DFT results

Task: estimate the AM05 result for Au4ZnCd3 (R-3m) (remark: doubtful: the cell and its end members may not have kept one structure).
Answer: energy of mixing from AuCd and AuZn in the R-3m structure 18.33 meV/atom

Q: What does WC give for Au4Zn3Cd (R-3m) (remark: doubtful: it includes the strain energy of another functional's geometry)?
A: The energy of mixing from AuCd and AuZn in the R-3m structure is 22.84 meV/atom.